Compound & Space group & Functional & Density [g/cm³] & Energy above competing phases [meV/atom] & Cohesive energy [eV/atom] & States at Fermi level [per eV per atom] \\
\hline
TiNbC₂ & #166 & DFT-r2SCAN & 6.39 & 7 & 7.42 & 0.30 \\